Simulation summary

crystal & case & method & remark & C 1s BE (vs. E$_{vac}$ of the adsorbate-free surface, one-point calibration to experiment) [eV] \\
\hline
a-SiO$_{2}$ (4.1 OH/nm²) & C atom (in a molecule with no bond to the surface; bonded to 4 C) of intact adsorbed tBuCOOH, 0.69 nm⁻² coverage & r2SCAN ΔSCF on r2SCAN+rVV10 geometries & its lab check passed, but had no case like this; one small patch, and a learned potential made the glass; the surface is metastable, as it has a lower form & 290.96 \\